Computed values

| Formula | Symmetry | Method | Remark | E_mix (ref. W₃MoS₅Se₃ and W₃MoS₅Te₃, both Pm) [meV atom⁻¹] |
|---|---|---|---|---|
| W₃MoS₅Te₂Se | Pm | SevenNet-0 (machine-learned potential) | doubtful: it includes the strain energy of another functional's geometry | 3.094 |